Crystal; Symmetry; Method; Mean atomic volume [Å³/atom]
TaZr2; I4/mmm; PBEsol; 20.7